Simulation summary

We ran r2SCAN shifted to the HSE06 gap on orthorhombic NaEuC2O6 [Pmc2_1] and found that its n (E ∥ a, λ = 589 nm) is 2.53, its refractive index along the b axis at 589 nm is 2.56 and its RI at 589 nm (along c) is 1.89.
When triclinic C9H12Br2CuN4O3 [P-1] is calculated with r2SCAN+rVV10 shifted to the HSE06 gap, the n(589 nm) at 45° from the b axis is 1.65, the refractive index at 589 nm in a direction 29° from the a axis is 2.00 and the refractive index at 42° from [001] at a wavelength of 589 nm is 2.15.
When rhombohedral Sr2CsAtO6 [R3] is calculated with r2SCAN shifted to the HSE06 gap, the RI at 589 nm (polarization ⊥ c) is 1.90 and the RI at 589 nm (along c) is 1.89.
When Cs2AcIO6 [R-3m] is calculated with r2SCAN shifted to the HSE06 gap, the RI at 589 nm (polarization ⊥ c) is 1.82 and the RI at 589 nm (along c) is 1.85.
We ran r2SCAN shifted to the HSE06 gap on orthorhombic BeNaN [Cmce] and found that its n (E ∥ a, λ = 589 nm) is 2.03, its refractive index along the b axis at 589 nm is 2.05 and its RI at 589 nm (along c) is 2.04.
When monoclinic PdCuF4 [P2_1/c] is calculated with r2SCAN shifted to the HSE06 gap, the RI at 589 nm (along c) is 1.86, the refractive index along the b axis at 589 nm is 1.97 and the refractive index along a* (λ = 589 nm) is 2.08.
When triclinic C24H30B2N2O2 [P-1] is calculated with r2SCAN+rVV10 shifted to the HSE06 gap, the refractive index at 41° from [001] at a wavelength of 589 nm is 1.63, the n(589 nm) at 47° from the b axis is 1.94 and the refractive index at 589 nm in a direction 30° from the a axis is 2.43.
We ran r2SCAN+rVV10 shifted to the HSE06 gap on GeP2 [Pbam] and found that its n (E ∥ a, λ = 589 nm) is 3.62, its refractive index along the b axis at 589 nm is 3.67 and its RI at 589 nm (along c) is 3.69.
We ran r2SCAN+rVV10 shifted to the HSE06 gap on triclinic C8H20Br2CoO6 [P-1] and found that its refractive index at 589 nm in a direction 40° from the a axis is 1.56, its n(589 nm) at 52° from the b axis is 1.57 and its refractive index at 29° from [001] at a wavelength of 589 nm is 1.61.
When K3BaI4 [P63/mmc] is calculated with r2SCAN+rVV10 shifted to the HSE06 gap, the RI at 589 nm (polarization ⊥ c) is 1.20 and the RI at 589 nm (along c) is 1.67.
We ran r2SCAN+rVV10 shifted to the HSE06 gap on SnSeS [P63mc] and found that its RI at 589 nm (polarization ⊥ c) is 3.24 and its RI at 589 nm (along c) is 3.16.
When triclinic C15H15NO3S [P-1] is calculated with r2SCAN+rVV10 shifted to the HSE06 gap, the refractive index at 39° from [001] at a wavelength of 589 nm is 1.66, the n(589 nm) at 32° from the b axis is 1.85 and the refractive index at 589 nm in a direction 30° from the a axis is 1.89.
We ran r2SCAN+rVV10 shifted to the HSE06 gap on Cu2PuBr6 [P21/c] and found that its refractive index at 13° from [001] at a wavelength of 589 nm is 1.77, its refractive index along the b axis at 589 nm is 2.03 and its refractive index at 589 nm in a direction 41° from the a axis is 2.52.
When orthorhombic Nd3S2Br5 [Pnma] is calculated with r2SCAN+rVV10 shifted to the HSE06 gap, the n (E ∥ a, λ = 589 nm) is 2.33, the refractive index along the b axis at 589 nm is 2.31 and the RI at 589 nm (along c) is 2.26.
When monoclinic ordered Rb0.5Li0.5OsO4 [C2/m] is calculated with r2SCAN shifted to the HSE06 gap, the refractive index at 589 nm in a direction 28° from the a axis is 1.91, the n(589 nm) at 42° from the b axis is 2.03 and the n(589 nm) at 48° from the b axis is 2.08.
When wendwilsonite (Ca2Mg(AsO4)2·2H2O) is calculated with r2SCAN shifted to the HSE06 gap, the refractive index at 3° from [001] at a wavelength of 589 nm is 1.68, the refractive index along the b axis at 589 nm is 1.70 and the index of refraction at 589 nm approximately perpendicular to the bc-plane is 1.72.
When orthorhombic Ta2O14S3 [Pna2_1] is calculated with r2SCAN shifted to the HSE06 gap, the n (E ∥ a, λ = 589 nm) is 1.73, the refractive index along the b axis at 589 nm is 1.71 and the RI at 589 nm (along c) is 1.83.
We ran r2SCAN+rVV10 shifted to the HSE06 gap on tetragonal AlBiSCl4 [I-4] and found that its RI at 589 nm (polarization ⊥ c) is 2.12 and its RI at 589 nm (along c) is 2.14.
We ran r2SCAN+rVV10 shifted to the HSE06 gap on NaYPaS4 [Imma] and found that its n (E ∥ a, λ = 589 nm) is 2.06, its refractive index along the b axis at 589 nm is 2.39 and its RI at 589 nm (along c) is 2.28.
When monoclinic InSc2Na3Se6 [C2/m] is calculated with r2SCAN shifted to the HSE06 gap, the refractive index at 589 nm normal to the ab plane is 2.57, the refractive index along the b axis at 589 nm is 2.99 and the n (E ∥ a, λ = 589 nm) is 2.99.
We ran r2SCAN+rVV10 shifted to the HSE06 gap on triclinic C10H24AlN3 [P-1] and found that its n(589 nm) at 28° from the b axis is 1.63, its refractive index at 47° from [001] at a wavelength of 589 nm is 1.64 and its refractive index at 589 nm in another direction 47° from the c axis is 1.64.
When monoclinic ZrCr2Ba3O9 [C2] is calculated with r2SCAN+U shifted to the HSE06 gap, the refractive index at 37° from [001] at a wavelength of 589 nm is 2.43, the refractive index along the b axis at 589 nm is 2.44 and the refractive index at 589 nm in a direction 38° from the a axis is 2.88.
When monoclinic C13H12O3 [P2_1] is calculated with r2SCAN+rVV10 shifted to the HSE06 gap, the refractive index at 16° from [001] at a wavelength of 589 nm is 1.64, the refractive index along the b axis at 589 nm is 1.79 and the refractive index at 589 nm in a direction 37° from the a axis is 1.99.
When SnGe2As4 [P-42m] is calculated with r2SCAN+rVV10 shifted to the HSE06 gap, the RI at 589 nm (polarization ⊥ c) is 4.79 and the RI at 589 nm (along c) is 4.84.